Simulation summary

ordered AlP0.5As0.5 in R-3m, rhombohedral, neutral arsenic antisite on the aluminum site (next to 6 As), 32-atom cell, from the pure elements / PET-OMAD-S (machine-learned potential) / defect formation enthalpy ΔHf 0.8 eV
ordered Hf0.75Zr1.25O in Imm2, orthorhombic / HSE06 / E_f -1.8 eV per atom
TaNbSn in I4mm, tetragonal, (1 0 0)-oriented surface, 5.3 Å film / LDA / density of states N(E) averaged over approximately EF ± 0.2 eV 0.976 states/eV per atom
MgO2 in Pa-3, cubic, tantalum at the magnesium position, 1 in 8 / LAK / total magnetization of the cell 3 μB / largest local magnetic moment (spin contribution) 0.694 μB
NaCaIrH6 in F-43m, neutral Ir-on-Na antisite, 72-atom cell / r2SCAN / mean radial displacement of the defect's first coordination shell (positive outward) 0.022 Å / greatest distance moved by any host atom 0.147 Å
RbK2TeH in P4/mmm, Cs substituting for Rb, 25% Cs / HSE06 / unit-cell parameter a 5.450 Å / c-axis lattice parameter 5.587 Å / average bond length at the dopant site (2 nearest neighbors) 2.876 Å / relative change in volume per atom 2.032 %
Li2FeBr4 in Cmmm, orthorhombic, neutral vacancy on the bromine sublattice (4-fold site), 28-atom cell / r2SCAN (remark: doubtful: the run may have ended in a false, metastable or unconverged electronic or spin state) / mean radial displacement of the defect's first coordination shell (positive outward) 0.268 Å / greatest distance moved by any host atom 0.359 Å
Ba2ZnNAs in P21/m, (010) surface, 6.2 Å film / PBEsol / ionization potential (IP) 3.1 eV
BeZn3S4 in I-42m, tetragonal, (1 0 0)-oriented surface, 13.1 Å film / HSE06 / calculated band gap Eg 2.4 eV
Rh4CuZn3 in I4/mmm, tetragonal, neutral rhodium antisite on the copper site, 32-atom cell, from the pure elements / SOGGA (remark: doubtful: it includes the strain energy of another functional's geometry) / defect formation enthalpy ΔHf 0.0 eV
ordered W0.25Mo0.75Se2 in Imm2, orthorhombic, neutral vacancy on the selenium sublattice (site 3 of 4), 24-atom cell, from the pure elements / HSE06 (remark: doubtful: it includes the strain energy of another functional's geometry) / defect formation enthalpy ΔHf 3.2 eV
Cs2AgAuBr5Cl in Fmm2 / optB88-vdW / atomic volume 31 Å³ per atom
MgV3O4F4 in Pm, monoclinic, neutral vacancy on the oxygen sublattice (site 3 of 4), 24-atom cell / MS-B86bl / total magnetization of the cell 12 μB / largest local magnetic moment (spin contribution) 2.101 μB
MnBiSe2Br, (001) film, about 13 Å thick, with Sb for the outermost Bi / HSE12 / magnetization M 1.0 μB/atom
BaSrGe3 in Cmcm, orthorhombic, (1 0 0)-oriented surface, 9.7 Å film / optB88-vdW (remark: doubtful: it includes the strain energy of another functional's geometry) / specific surface energy 1.0 J/m²
ZrSnTe4 in P2/m, monoclinic, sheet, 2 layers / LDA / work function φ 5.5 eV
Ra2SrPo3 in P-3m1, (10-10) surface, 8.7 Å film / HISS / calculated band gap Eg 1.8 eV
Cd3SeTe2 in C222 / r2SCAN / calculated maximum gap around the Fermi energy 1.002 eV / calculated ε(lowest unoccupied) − ε(highest occupied) 1.002 eV
Y3Ga2SnGe in Cm, monoclinic / HSE06 / E_f -0.8 eV per atom
Ti4Zr2CoRh5 in I4/mmm, tetragonal / HSE12 / calculated band gap Eg 0.0 eV
PH4Br in P4/nmm, neutral Br vacancy, 48-atom cell, from the pure elements / SCAN+rVV10 (remark: doubtful: it includes the strain energy of another functional's geometry) / defect formation enthalpy ΔHf 4.2 eV
HgZnSeTe in Pmn21, (100) surface, 8.5 Å film / N12-SX / calculated band gap Eg 1.9 eV
CoTeI in Pmmn / HSE06 (remark: doubtful: it includes the strain energy of another functional's geometry) / E_f -0.2 eV per atom
Ga3Al3As4Sb2 in P3m1, trigonal, silicon at the aluminum position (site 3 of 3), 1 in 12 / r2SCAN / unit-cell parameter a 4.146 Å / c-axis lattice parameter 20.18 Å / average bond length at the dopant site (4 nearest neighbors) 2.536 Å / relative change in volume per atom 0.304 %
La3InSn3 in C2/m, monoclinic / r2SCAN / minimum atomic pair distance r_min 2.969 Å
ZnN4H8Cl2 in C2/m, monoclinic, bromine at the chlorine position, 1 in 6 / r2SCAN (remark: doubtful: the cell isn't fully relaxed) / calculated maximum gap around the Fermi energy 5.189 eV / calculated ε(lowest unoccupied) − ε(highest occupied) 5.189 eV
In5As2Sb3 in C2/m, neutral Sb-on-In antisite (site 3 of 3), 30-atom cell, from the pure elements / HSE06 (remark: doubtful: it includes the strain energy of another functional's geometry) / defect formation enthalpy ΔHf 0.3 eV
Fe3Ga2, (10-11) film, about 8 Å thick, with Cu for the outermost Fe / PBEsol / average nearest-neighbor distance 2.427 Å / thickness excluding van der Waals radii 7.530 Å / distance from a substituted site to the nearest host atom in the film 2.445 Å
V12Ga3Sn in Pmmm, neutral V-on-Ga antisite (site 1 of 2), 32-atom cell / r2SCAN / mean radial displacement of the defect's first coordination shell (positive outward) -0.011 Å / greatest distance moved by any host atom 0.043 Å
ordered W0.25Mo0.75S1.5Te0.5 in Pm, monoclinic / LDA / calculated maximum gap around the Fermi energy 0.743 eV / calculated ε(lowest unoccupied) − ε(highest occupied) 0.743 eV
Hf3Ir2Au3 in P-62m / HSE06 (remark: doubtful) / density of states N(E) averaged over approximately EF ± 0.4 eV 0.364 states/eV per atom
V7Rh in I4/mmm, tetragonal, (1 0 0)-oriented surface, 4.2 Å film / r2SCAN+SOC / work function φ 4.6 eV